| compound | symmetry | system | method | remark | quadrupole coupling eQVzz/h of ⁷⁵As [MHz] | net spin on the atom (in its Voronoi cell) [electrons] |
|---|---|---|---|---|---|---|
| zincblende gallium monoarsenide | F-43m | Pt at the Ga position (PtGa), charge 0, spin 3/2, about Td symmetry, nucleus: As with 4 Ga at 2.45 to 2.46 Å, 10.12 Å from the atom with the most spin, mean of 12 alike | DD-PBE0 on HSE06 geometries | the ground state is unsure | 1.20 | 0.009 |